Calculated properties

| Crystal | Space group | System | Functional | Remark | Result |
|---|---|---|---|---|---|
| monoclinic RbNdTa2O6 | Cm | - | DFT-r2SCAN | - | density 7.70 g cm⁻³; decomposition energy ΔEd (compound minus competing phases) 125 meV per atom; D(EF) 0.13 per eV per atom |
| monoclinic Sr2Co2ScN3 | C2/m | - | DFT-r2SCAN | - | density 5.08 g cm⁻³; decomposition energy ΔEd (compound minus competing phases) 155 meV per atom; cohesive energy of the solid 4.77 eV/atom |
| InVO4 | C2/m | - | DD-RSH-CAM with spin-orbit coupling | - | calculated energy band gap 3.71 eV |
| monoclinic Co2MnO5(OH) | Cm | - | DFT-r2SCAN | the magnetic order is undecided | largest atomic magnetic moment 2.37 μB; magnetic polarization J 0.00 T; energy of the lowest non-ferromagnetic order relative to the ferromagnetic state -19 meV per magnetic atom |
| orthorhombic AgCrVO4 | Pma2 | - | r²SCAN+U | - | density 5.86 g cm⁻³; decomposition energy ΔEd (compound minus competing phases) 60 meV per atom; D(EF) 0.05 per eV per atom |
| NbCu2 | P6/mmm | no spin | DFT-r2SCAN | - | formation energy from the elements -0.02 eV/atom |
| orthorhombic MgMoO3 | Cmcm | - | r²SCAN+U | - | bulk modulus B 165 GPa |
| monoclinic Ca2Mn2C3 | C2/m | - | DFT-r2SCAN | - | shear modulus 43 GPa; modulus of elasticity 112 GPa |
| orthorhombic MgReN3 | Fmmm | - | DFT-r2SCAN | - | density 4.25 g cm⁻³; cohesive energy of the solid 4.88 eV/atom |
| tetragonal Ba2VO4 | I4/mmm | - | r²SCAN+U | - | formation energy from the elements -2.94 eV/atom |
| Rh(NO2)3 | P63 | - | DFT-r2SCAN | - | mean atomic volume 14.3 Å^3/atom |
| tetragonal CaFeC | P42/nnm | - | DFT-r2SCAN | - | largest atomic magnetic moment 2.53 μB; magnetic polarization J 0.00 T; spin polarization ratio at the Fermi energy (absolute value) 0.00 %; energy of the lowest non-ferromagnetic order relative to the ferromagnetic state -247 meV per magnetic atom |
| orthorhombic Zn3Fe2GeS8 | Aem2 | - | DFT-HSE06 | - | calculated energy band gap 1.83 eV |
| monoclinic NbMoMn3P5 | P21/m | - | r²SCAN+rVV10 | - | largest atomic magnetic moment 3.23 μB; magnetic polarization J 0.00 T; spin polarization ratio at the Fermi energy (absolute value) 0.00 %; energy of the lowest non-ferromagnetic order relative to the ferromagnetic state -31 meV per magnetic atom |
| trigonal NaSnTe | P-3m1 | - | optB86b-vdW | - | density 3.96 g cm⁻³; decomposition energy ΔEd (compound minus competing phases) 146 meV per atom; D(EF) 0.12 per eV per atom |
| orthorhombic cobalt disulfide (CoS2) | Pnnm | (120) surface | r²SCAN+rVV10 | - | γ_surf 0.83 J/m^2 |
| K4NaBi11Fe12O38 | I-4m2 | - | r²SCAN+rVV10 | - | density 6.54 g cm⁻³; decomposition energy ΔEd (compound minus competing phases) 103 meV per atom; cohesive energy of the solid 4.51 eV/atom |
| trigonal Bi2TiTe5 | P-3 | NM calculation | r²SCAN+rVV10 | - | density 6.79 g cm⁻³; cohesive energy of the solid 3.27 eV/atom; D(EF) 0.16 per eV per atom |
| PdGeS3 | Pbam | - | rev-vdW-DF2 | - | mean atomic volume 22.0 Å^3/atom |
| orthorhombic MnGa2Si3 | Pbcn | - | DFT-r2SCAN | - | net magnetic moment μ 0.00 μB per atom |
| (01-12)-oriented rhombohedral Zr3O surface | R-3c | - | DFT-r2SCAN | - | γ_surf 1.98 J/m^2 |
| trigonal HgAs2 | P-3m1 | - | r²SCAN+rVV10 | - | mean atomic volume 26.9 Å^3/atom |
| tetragonal CoIr | I41/amd | double counting: fixed, kelvin: 600 | r²SCAN+DMFT at 600 K with a fixed double counting, paramagnetic | - | charge gap of the paramagnetic DMFT solution 0.0 eV |
| MnInAsO5 | P4/nmm | - | r²SCAN+U+rVV10 | - | mean atomic volume 13.1 Å^3/atom |